{"formula": "gaseous Ta(SH)4", "case": "name: tetrakis(sulfanyl)tantalum", "xc": "binary-encounter-Bethe (BEB) theory on Hartree-Fock orbitals with an ωB97M-V threshold", "remark": "not checked against measurements; Hartree-Fock's electronic state may differ from DFT's", "total electron-impact ionization cross section at 50 eV [Å²]": 19.5, "total electron-impact ionization cross section at 70 eV [Å²]": 19.8, "total electron-impact ionization cross section at 100 eV [Å²]": 18.6, "total electron-impact ionization cross section at 200 eV [Å²]": 14.1, "total electron-impact ionization cross section at 500 eV [Å²]": 7.95, "total electron-impact ionization cross section at 1000 eV [Å²]": 4.74}